Computed values

crystal	space group	functional	average Bader volume per Mg atom [Å^3]	average Bader volume per Rh atom [Å^3]	average Bader volume per Sn atom [Å^3]	average Bader volume per Si atom [Å^3]
Mg4Rh2SnSi	P-6m2	DFT-r2SCAN	6.7	34.0	26.2	23.4